{"formula": "orthorhombic Sr3Ag4Sn4", "sg": "Immm, No. 71", "xc": "r2SCAN", "states at the Fermi level per eV per atom of its element (Sr 4d)": 0.52, "states at the Fermi level per eV per atom of its element (Ag 4d)": 0.095, "states at the Fermi level per eV per atom of its element (Sn 5s)": 0.022, "states at the Fermi level per eV per atom of its element (Sn 5p)": 0.88}
{"formula": "hexagonal YbHgSn", "sg": "P63mc, No. 186", "xc": "r2SCAN", "field gradient Vzz (Sn) [×10²¹ V/m²]": 3.21, "field gradient's asymmetry (Sn)": 0.00}
{"formula": "triclinic Ca3Al3N5", "sg": "P-1, No. 2", "xc": "r2SCAN", "electrons per atom (filled shells, Al 3p)": 0.9, "band centre from the valence band top (filled shells, Al 3p) [eV]": -2.87, "electrons per atom (filled shells, N 2p)": 4.7, "band centre from the valence band top (filled shells, N 2p) [eV]": -1.84}
{"formula": "beta-CdUO4", "xc": "r2SCAN", "mean Bader charge (Cd) [e]": 1.41, "mean Bader charge (U) [e]": 3.00, "mean Bader charge (O) [e]": -1.10}
{"formula": "triclinic C12H23PSe", "sg": "P-1, No. 2", "xc": "r2SCAN+rVV10", "electrons per atom (filled shells, C 2p)": 3.3, "electrons per atom (filled shells, H 1s)": 0.7, "band centre from the valence band top (filled shells, H 1s) [eV]": -5.27, "electrons per atom (filled shells, P 3p)": 2.7, "electrons per atom (filled shells, Se 4p)": 4.7, "band centre from the valence band top (filled shells, Se 4p) [eV]": -0.82}
{"formula": "triclinic C11H8Cl2N2OS", "sg": "P-1, No. 2", "xc": "r2SCAN+rVV10", "distance to the next valence band [eV]": 0.08}
{"formula": "tetragonal Sc2MgMn", "sg": "P4/mmm, No. 123", "xc": "r2SCAN", "absorption of a small sphere in water (400 to 700 nm) [μm²/μm³]": 24, "absorption of a small sphere in water (700 to 1350 nm) [μm²/μm³]": 7.9}
{"formula": "hexagonal YNi6Ge4", "sg": "P-6m2, No. 187", "xc": "r2SCAN", "formation energy [eV/atom]": -0.47}
{"formula": "rhombohedral BiAsTeSe2", "sg": "R3m, No. 160", "xc": "r2SCAN+rVV10 shifted to the HSE06 gap", "refractive index at long wavelengths": 4.89, "electronic permittivity": 23.9, "refractive index at 589 nm": 6.80, "birefringence at long wavelengths": 0.376, "birefringence at 589 nm": 1.016, "onset of direct absorption at 1 per μm [eV]": 1.06}
{"formula": "rhombohedral Y2Zn12Al5", "sg": "R-3m, No. 166", "xc": "r2SCAN", "formation energy [eV/atom]": -0.22}
{"formula": "Sc4NiZn3", "sg": "P4/mmm", "xc": "r2SCAN", "mean Bader charge (Sc) [e]": 1.46, "mean Bader charge (Ni) [e]": -1.67, "mean Bader charge (Zn) [e]": -1.39}
{"formula": "trigonal Sc3Cu8In", "sg": "P3m1, No. 156", "xc": "r2SCAN", "volume [Å³/atom]": 14.6}